{"formula": "CaPbHf2O6", "sg": "P4/mmm, #123", "case": "on the lattice of SrPbHf2O6", "xc": "DFT-PBE", "remark": "doubtful", "electron effective mass m* [m_e]": 0.47}
{"formula": "Ti3Mo3C4Si2", "sg": "P-3m1, #164", "xc": "SevenNet-l3i5 (machine-learned potential)", "arithmetic mean of the Voigt and Reuss shear moduli [GPa]": 80.82, "VRH-averaged elastic modulus E [GPa]": 213.1, "elastic stiffness coefficient c11 [GPa]": 303.2, "elastic stiffness coefficient c12 [GPa]": 137.1, "elastic stiffness coefficient c13 [GPa]": 154.5, "elastic stiffness coefficient c33 [GPa]": 260.5}
{"formula": "GeSSe", "sg": "Imma, #74", "xc": "DFT-PBEsol", "remark": "doubtful: it includes the strain energy of another functional's geometry", "enthalpy of formation [eV atom⁻¹]": -0.23}
{"formula": "Sc2Ru3Ni3C2", "sg": "P-4m2, #115", "case": "-1% biaxial strain in the (001) plane", "xc": "DFT-PBE", "lattice parameter a [angstrom]": 3.933, "c [angstrom]": 8.053, "mass per unit volume [g/cc]": 7.910, "average nearest-neighbor distance [angstrom]": 2.130, "shortest center-to-vertex distance in the Ru coordination polyhedron [angstrom]": 1.968, "maximum distance from Ru to its first-shell neighbors [angstrom]": 2.106}